First-principles data

According to r2SCAN+rVV10, Pb-doped Cu(111) with 0.25 ML Pb substituted in the surface layer (remark: the added element's arrangement is assumed) has a vacuum work function of 4.14 eV.